Calculated properties

| Formula | Case | Method | Result |
|---|---|---|---|
| gaseous SiH2(NEt2)2 | name: bis(diethylamino)silane (BDEAS) | ωB97X-D3(BJ) | Hirshfeld charge on the Si atom 0.37 e; Hirshfeld charge on each lone H on the central Si -0.09 e; Hirshfeld charge on each diethylamido ligand -0.09 e |
| gaseous Si(NEtMe)(OMe)3 | name: (ethylmethylamino)trimethoxysilane | ωB97X-D3(BJ) | Hirshfeld charge on the Si atom 0.52 e; Hirshfeld charge on the ethylmethylamido ligand -0.09 e; Hirshfeld charge on each methoxo ligand -0.15 e |
| gaseous SiMe(OMe)2⁻ | singlet, anion of: dimethoxo(methyl)silicon | ωB97X-D3(BJ) | Hirshfeld charge on the Si atom -0.05 e; Hirshfeld charge on the methyl ligand -0.27 e; Hirshfeld charge on each methoxo ligand -0.34 e |
| gaseous Si(O)MeF | name: fluoro(methyl)oxosilicon | ωB97X-D3(BJ) | Hirshfeld charge on the Si atom 0.63 e; Hirshfeld charge on the O atom -0.47 e; Hirshfeld charge on the methyl ligand 0.02 e; Hirshfeld charge on the F atom -0.17 e |
| gaseous SiH3(OtBu) | name: (tert-butoxy)silane | ωB97X-D3(BJ) | Hirshfeld charge on the Si atom 0.36 e; Hirshfeld charge on each lone H on the central Si -0.09 e; Hirshfeld charge on the tert-butoxo ligand -0.11 e |
| gaseous SiF2(NH2) | name: amidodifluorosilicon | ωB97X-D3(BJ) | Hirshfeld charge on the Si atom 0.44 e; Hirshfeld charge on each F atom -0.20 e; Hirshfeld charge on the amido ligand -0.04 e; Hirshfeld spin population on the Si atom 0.73; Hirshfeld spin population on each F atom 0.07; Hirshfeld spin population on the amido ligand 0.14 |
| gaseous SiFCl2Br⁻ | doublet, anion of: bromodichlorofluorosilane | ωB97X-D3(BJ) | Hirshfeld charge on the Si atom 0.19 e; Hirshfeld charge on the F atom -0.24 e; least positive Hirshfeld charge on one Cl atom -0.32 e; most positive Hirshfeld charge on one Cl atom -0.24 e; Hirshfeld charge on the Br atom -0.38 e; Hirshfeld spin population on the Si atom 0.50 |
| gaseous SiMe2I⁻ | singlet, anion of: iododimethylsilicon | ωB97X-D3(BJ) | Hirshfeld charge on the Si atom -0.12 e; Hirshfeld charge on each methyl ligand -0.25 e; Hirshfeld charge on the I atom -0.39 e |